PBEsol run on In5Sn (space group R32), +2% biaxial strain in the (0001) plane finished: mean atomic volume = 26.3 Å^3/atom
MACE-MPA-0 (machine-learned potential) run on tetragonal Ce3TiO8 (space group P4/mmm, No. 123) finished: mean atomic volume = 12.6 Å^3/atom